Simulation summary

- TaCl5 + bare siloxane-terminated α-quartz SiO2(0001) system, not dissociated, surface concentration 0.70E14 cm-2: rev-vdW-DF2//r²SCAN+rVV10 (remark: not checked against measurements) ΔE_ads (negative means binding) -0.35 eV
- SiH3Cl adsorbate on Cu(111): RPBE//rev-vdW-DF2 (remark: the same calculation in rev-vdW-DF2 missed its lab check) binding energy to the surface (negative if bound) 0.43 eV, E_f [SiH4(g)/HCl(g)/H2(g) reference] -0.25 eV
- HCp adsorbed on the ruthenium (10-15) surface: RPBE//rev-vdW-DF2 (remark: the same calculation in rev-vdW-DF2 missed its lab check) binding energy to the surface (negative if bound) -1.61 eV, E_f (vs. CH4(g), H2(g)) 4.89 eV
- NO adsorbed on Ni-terminated δ-Ni2Si(100) (axes b < a < c): optB88-vdW//rev-vdW-DF2 (remark: the same calculation in rev-vdW-DF2 missed its lab check) binding energy to the surface (negative if bound) -2.08 eV, E_f [NH3(g)/H2O(g)/H2(g) reference] 2.02 eV
- N2H4 adsorbed on unsupported graphene, not dissociated, surface concentration 0.77E14 cm-2: rev-vdW-DF2//r²SCAN+rVV10 ΔE_ads (negative means binding) -0.21 eV
- adsorbed CO on fluorinated monoclinic-phase HfO2(001) with a bridging F density of 7.6 nm⁻², not dissociated, surface concentration 0.95E14 cm-2: HSE06-D3//r²SCAN+rVV10 (remark: not checked against measurements; one of several forms of this termination; the surface is metastable, as it has a lower form) ΔE_ads (negative means binding) -0.58 eV
- CH3F/MoSi2(10-11) (hexagonal phase, Si termination): RPBE//rev-vdW-DF2 (remark: the same calculation in rev-vdW-DF2 missed its lab check) binding energy to the surface (negative if bound) 0.08 eV, E_f [CH4(g)/HF(g)/H2(g) reference] 1.28 eV
- benzene adsorbed on W(110), with half a layer of O in threefold hollows (2×1), coverage 0.88 per nm², intact: r²SCAN+rVV10 (remark: not checked against measurements) ΔE_ads (negative means binding) -0.71 eV
- BH2OC(CH3)(CHC(CH3)(O)) adsorbed on Rh(111): rev-vdW-DF2 (remark: this method missed its lab check; some starts fell apart, so it may be short-lived) binding energy to the surface (negative if bound) -1.84 eV, E_f (vs. BH3(g), H2O(g), CH4(g), H2(g)) 1.72 eV
- Al(CH3CH(CH2)CH3)2(EtCp) adsorbed on Al-terminated RuAl(100): optB88-vdW//rev-vdW-DF2 (remark: the same calculation in rev-vdW-DF2 missed its lab check) binding energy to the surface (negative if bound) -2.12 eV, formation energy relative to Al(s), CH4(g) and H2(g) 9.70 eV
- CF2 on 1 ML CH3-capped Si(111) (one CH3 atop each top Si), not dissociated, surface concentration 0.87E14 cm-2: ωB97M-V//r²SCAN+rVV10 (remark: not checked against measurements; at best metastable, as a reacted form is lower in r2SCAN+rVV10) ΔE_ads (negative means binding) -0.13 eV
- InMe3 adsorbed on bare anatase TiO2(101), not dissociated, surface concentration 0.86E14 cm-2: rev-vdW-DF2//r²SCAN+rVV10 (remark: not checked against measurements) ΔE_ads (negative means binding) -0.89 eV
- SiMe3Cl adsorbed on fluorinated α-Al2O3(0001), with 15.3 bridging F per nm², coverage 0.73 per nm², intact: RPBE-D3//r²SCAN+rVV10 (remark: not checked against measurements) ΔE_ads (negative means binding) -0.34 eV
- pyridine adsorbed on bare RuO2(110), coverage 0.85 per nm², intact: r²SCAN+rVV10 (remark: this method missed its lab check; the slab's magnetism is unchecked; the slab's magnetism is probably much exaggerated) ΔE_ads (negative means binding) -2.11 eV
- SiF2I2/CoSi(100) with mixed Co/Si termination: rev-vdW-DF2 (remark: this method missed its lab check) binding energy to the surface (negative if bound) -1.26 eV, E_f (vs. HF(g), SiH4(g), HI(g), H2(g)) -5.02 eV
- GeH4 on free-standing monolayer MoS2 with 1/16 of the top-layer S atoms removed, not dissociated, surface concentration 0.72E14 cm-2: rev-vdW-DF2//r²SCAN+rVV10 (remark: not checked against measurements) ΔE_ads (negative means binding) -0.22 eV
- trisilylamine adsorbed on fluorinated wurtzite ZnO(10-10), with 11.9 F per nm², not dissociated, surface concentration 0.75E14 cm-2: rev-vdW-DF2//r²SCAN+rVV10 (remark: not checked against measurements; the surface is metastable, as it has a lower form; a bond of the surface opens) ΔE_ads (negative means binding) -0.85 eV
- pyridine adsorbed on bare In0.5Ga0.5As(110), not dissociated, surface concentration 0.69E14 cm-2: r²SCAN+rVV10 (remark: this method missed its lab check; the alloy is an ordered stand-in) ΔE_ads (negative means binding) -1.32 eV
- NO on clean amorphous InGaZnO4, not dissociated, surface concentration 0.86E14 cm-2: rev-vdW-DF2//r²SCAN+rVV10 (remark: not checked against measurements; one small patch, and a learned potential made the glass; a bond of the surface opens) ΔE_ads (negative means binding) -0.30 eV
- acetic acid adsorbed on Ir(111), with a quarter layer of O in fcc hollows (2×2), coverage 0.98 per nm², intact: vdW-DF2 (remark: not checked against measurements; at best metastable, as a reacted form is lower in r2SCAN+rVV10) ΔE_ads (negative means binding) -0.75 eV
- CH3C(O)CHCCH2 adsorbed on the Si-terminated NiSi2(111) surface: r²SCAN+rVV10//rev-vdW-DF2 (remark: the same calculation in rev-vdW-DF2 missed its lab check) binding energy to the surface (negative if bound) -3.18 eV, E_f [CH4(g)/H2O(g)/H2(g) reference] 4.93 eV
- HCl(ads) on β-Si3N4(0001), surface termination 6.0 OH/nm² + 6.0 NH/nm², not dissociated, surface concentration 0.67E14 cm-2: RPBE-D3//r²SCAN+rVV10 (remark: not checked against measurements; the surface is metastable, as it has a lower form) ΔE_ads (negative means binding) -0.29 eV
- EtOH adsorbed on GaN(0001), with OH on three in four of the top Ga atoms and H2O on the rest, not dissociated, surface concentration 0.95E14 cm-2: RPBE-D3//r²SCAN+rVV10 (remark: not checked against measurements; the slab has an unscreened polarization field; the surface is metastable, as it has a lower form) ΔE_ads (negative means binding) -0.65 eV
- SiH3(NMe2) adsorbed on bare TiN(100), coverage 0.86 per nm², intact: r²SCAN+rVV10 (remark: this method missed its lab check) ΔE_ads (negative means binding) -1.83 eV
- H2S adsorbed on bare monoclinic ZrO2(001), coverage 0.93 per nm², intact: rev-vdW-DF2//r²SCAN+rVV10 (remark: not checked against measurements; the surface is metastable, as it has a lower form; at best metastable, as a reacted form is lower in r2SCAN+rVV10) ΔE_ads (negative means binding) -0.86 eV
- CH3NH2 adsorbed on the NiSi (010) facet terminated by nickel and silicon (b axis shortest, c axis longest): RPBE//rev-vdW-DF2 (remark: the same calculation in rev-vdW-DF2 missed its lab check) binding energy to the surface (negative if bound) -0.75 eV, E_f [CH4(g)/NH3(g)/H2(g) reference] 0.41 eV
- CoCp(CO)2 adsorbed on bare Cu2O(111), not dissociated, surface concentration 0.81E14 cm-2: HSE06-D3//r²SCAN+rVV10 (remark: not checked against measurements; the surface is metastable, as it has a lower form; a bond of the surface opens) ΔE_ads (negative means binding) -1.84 eV
- SiCl2/CoSi2(110) with mixed Co/Si termination: RPBE//rev-vdW-DF2 (remark: the same calculation in rev-vdW-DF2 missed its lab check) binding energy to the surface (negative if bound) -1.51 eV, E_f [HCl(g)/SiH4(g)/H2(g) reference] -1.60 eV
- SiHMe3 adsorbed on bare AlN(10-10), coverage 1.08 per nm², intact: r²SCAN+rVV10 (remark: not checked against measurements; at best metastable, as a reacted form is lower in r2SCAN+rVV10) ΔE_ads (negative means binding) -1.05 eV
- H2O adsorbate on bixbyite In2O3(111) bearing 3.4 bridging F per nm² from fluorination, not dissociated, surface concentration 0.56E14 cm-2: RPA+rSE@PBEsol//r²SCAN+rVV10 (remark: not checked against measurements) ΔE_ads (negative means binding) -1.12 eV
- AlCl3 on clean NiAl(110), not dissociated, surface concentration 1.08E14 cm-2: r²SCAN+rVV10 (remark: this method missed its lab check; counts from the monomer, though the vapour can be largely dimers) ΔE_ads (negative means binding) -1.82 eV
- CH2F2 adsorbed on the clean, buckled-dimer Ge(100)-p(2×2) surface, not dissociated, surface concentration 0.78E14 cm-2: RPBE-D3//r²SCAN+rVV10 (remark: the same calculation in r2SCAN+rVV10 missed its lab check) ΔE_ads (negative means binding) -0.15 eV